Computed values

crystal; space group; case; method; remark; result
WNi4; I4/m; r2SCAN structure; r2SCAN+SOC + Boltzmann transport with a constant relaxation time; the same calculation in r2SCAN missed its lab check on Hall coefficients for a constant mean free path; "ordinary weak-field Hall coefficient at 295 K (negative if electron-like) (field along a) 4.33 ×10⁻¹⁰ m³/C; ordinary weak-field Hall coefficient at 295 K (negative if electron-like) (field along c) 2.40 ×10⁻¹⁰ m³/C; ordinary weak-field Hall coefficient at 295 K (negative if electron-like) (averaged over directions) 3.69 ×10⁻¹⁰ m³/C"
planar-constrained hexagonal h-AlN doped with Zr on 12.5% of cation sites and charge-balanced by 4.17% cation vacancies; -; stress-free, one quasi-random Al40Zr6N48 cell; HSE06 on r2SCAN+rVV10 geometries; not checked against measurements; energy relative to the wurtzite phase 142.4 meV per formula unit
amorphous InGaZnO4 of low density (5.24 g/cm³); -; "H atom (neighbours In at 1.77 Å (which has 4 O); nearest O at 2.69 and 2.79 Å) at interstitial H (charge -1; as H on metal; nearest metals In at 1.8 Å, In at 2.9 Å, Zn at 3.3 Å, In at 3.4 Å and Zn at 3.5 Å)"; LAK on r2SCAN geometries; "such values missed their lab check, which had only other elements; a learned potential made the glass; usually not the lowest form at this charge"; "quadrupole coupling C_Q of ²H 0.052 MHz; field-gradient asymmetry η 0.14"
Re (single atom) / free-standing pristine 1L 1H-MoSe2; -; -; r2SCAN+rVV10; "not checked against measurements; a trap on the path costs more to leave"; barrier to pass through the sheet from where it lands 0.05 eV
gas-phase dissociative ionization e⁻ + i-C3F7I → CF3CFICF2⁺ + F + 2 e⁻; -; parent molecule: heptafluoro-2-iodopropane; B2GP-PLYP-D3(BJ)//ωB97X-D3(BJ); this method's mean absolute error is over its lab check's limit; thermochemical threshold energy at 0 K 13.41 eV
RP-phase Sr5Ti4O13; -; (001) film clamped to the lattice of SrMoO3, space group Cmc21, the ideal Ruddlesden-Popper cell's axes a ≤ b, single domain at 0 K and fixed strain; r2SCAN+rVV10 with PBEsol's Born charges and ε∞; "this method missed its lab check; the cell is polar, so this may be a frozen ferroelectric's response"; "mean static permittivity 79.8; static permittivity normal to the film 36.0; static permittivity along a 102; static permittivity along b 102; static permittivity along c 36.0"
CHNH surface species on a Mo5Si3(110) slab with silicon termination; -; -; rev-vdW-DF2; this method missed its lab check; formation energy (against CH4(g), NH3(g) and H2(g)) 0.86 eV
ScAl; Pm-3m; Sc vacancy; DFT (PBEsol); the same calculation in r2SCAN missed its lab check on diffusion in compounds; "migration barrier 1.60 eV; activation energy of diffusion, formation plus migration (stoichiometric crystal at 300 °C) 2.37 eV"
a-InZnO (In:Zn = 1:3); -; "O atom (bonded to 2 In and 2 Zn; 3.77 Å from the defect) at interstitial H (charge +1; as a hydroxyl; nearest metals Zn at 2.4 Å, Zn at 2.4 Å, Zn at 2.4 Å, In at 2.5 Å and In at 2.7 Å)"; DFT (r2SCAN); "such values missed their lab check; a learned potential made the glass"; "quadrupole coupling C_Q of ¹⁷O -2.23 MHz; field-gradient asymmetry η 0.42"
a-Si3N4 with 4.3 NH2/nm² and 4.3 NH/nm²; -; Mo(CO)6 adsorbed, 1.16 nm² cell; transition-state theory on HSE06-D3(BJ)//r2SCAN+rVV10; "not checked against measurements; one patch of a glass that a learned potential made; the slab has a lower form"; "Arrhenius activation energy of molecular desorption (250 °C) 0.56 eV; log10 of the rate constant of molecular desorption in s⁻¹ (150 °C) 10.1; log10 of the rate constant of molecular desorption in s⁻¹ (250 °C) 11.4; log10 of the rate constant of molecular desorption in s⁻¹ (350 °C) 12.3; log10 of the rate constant of molecular desorption in s⁻¹ (450 °C) 12.9"
bare Co(0001) surface; -; ordered monolayer of the thiol C12H23F3S (R-SH → RS* + ½ H2, R = 12,12,12-trifluorododecyl), 3.17 molecules per nm², 1 per cell; r2SCAN+rVV10 on rev-vdW-DF2 geometries; not checked against measurements; "reaction energy per molecule (from the uncoated surface and the gas, negative if favourable) -2.82 eV; work function of the uncoated surface 5.11 eV"
low quartz (silicon(IV) oxide); -; Te_O, net spin 1 μB at charge +3 and 2 μB at charge +2; hybrid DFT (HSE06); "it has rearranged away from the named sites; an unsure charge correction; such values missed their lab check"; "relaxation energy (charge +3, from the geometry of charge +2) 1.79 eV; Huang Rhys factor (charge +3, from the geometry of charge +2) 66; effective phonon energy (charge +3, along the +3/+2 configuration coordinate) 23 meV; relaxation energy (charge +2, from the geometry of charge +3) 2.34 eV; Huang Rhys factor (charge +2, from the geometry of charge +3) 150; effective phonon energy (charge +2, along the +3/+2 configuration coordinate) 14 meV"
gas-phase dissociative ionization e⁻ + WF5(NEt2) → WF5 + NEt2⁺ (rearranged) + 2 e⁻; -; -; ωB97M-V//ωB97X-D3(BJ); not checked against measurements; thermochemical threshold energy at 0 K 8.07 eV
isolated N⁰–Si⁰ atom pair; -; lowest electronic state found, spin-unrestricted; scalar-relativistic MP2; unlike r2SCAN's; net number of unpaired spins (0.1 Å apart) 1
reaction of liquid water with Si(GeH3)2(OH)-H (a cluster model of SiGe) that breaks the Si-H bond; -; 3 further explicit waters, in pure water, an alternative to the lowest path found, direct path with no adduct; PBE0-D3(BJ)/SMD//B3LYP-D4; this method missed its lab check; Gibbs energy barrier at 25 °C (largest rise from the reactants or any minimum reached first) 99.5 kJ/mol
biaxially strained (+3.0%) clean Si(001)-(2×1); -; reaction N (adatom) + Si (top layer) → N (top layer) + Si (adatom) (an adatom's exchange into the top layer), 2.51 nm² cell; rev-vdW-DF2//r2SCAN+rVV10; "not checked against measurements; a bare dimer is flat rather than buckled in some state; its electronic state is in doubt; on this stretched face a flat dimer may be lower"; "activation barrier 1.11 eV; reverse barrier (from an intermediate) 0.72 eV"